Calculated properties

r2SCAN+rVV10 predicts that S$_{\mathrm{P}}$ in ordered InAs$_{0.25}$P$_{0.75}$ [P$\bar{4}$3m] (an ordered alloy) has a Bader charge of the S atom (defect charge +1) of -0.98 e.